At the DFT-r2SCAN level, Ag8 Y3 (space group C2/m) shows a CIE L* of 79, an a* (CIELAB colour) of -1, a b* value of 6 and a C* (CIELAB color) of 6. At the DFT-r2SCAN level, Au4GaGe (space group P2/m) shows a CIE L* of 88, an a* (CIELAB colour) of 0.00, a b* value of 3 and a C* (CIELAB color) of 3. At the DFT-r2SCAN level, Cu7 Pd5 (space group C2/m) shows a CIE L* of 83, an a* (CIELAB colour) of 1, a b* value of 5 and a C* (CIELAB color) of 5. According to DFT-r2SCAN, Ga1 Ni1 Rh2 (space group P4/mmm) has a CIE L* of 81, an a* (CIELAB colour) of 0.00, a b* value of 3 and a C* (CIELAB color) of 3. At the DFT-r2SCAN level, Ga3 Mg3 Sn1 (space group P6$_{3}$/m) shows a CIE L* of 93, an a* (CIELAB colour) of 0.00, a b* value of 0.00 and a C* (CIELAB color) of 0.00. At the DFT-r2SCAN level, Cu4 Pd5 Ti1 (space group P4/mmm) shows a CIE L* of 82, an a* (CIELAB colour) of 1, a b* value of 6 and a C* (CIELAB color) of 6. At the DFT-r2SCAN level, In2 Sn1 Y1 (space group P4/mmm) shows a CIE L* of 87, an a* (CIELAB colour) of -1, a b* value of 0.00 and a C* (CIELAB color) of 1. According to DFT-r2SCAN, Hf3 Mg1 Mn2 (space group P4/mmm) has a CIE L* of 79, an a* (CIELAB colour) of 2, a b* value of 2 and a C* (CIELAB color) of 3.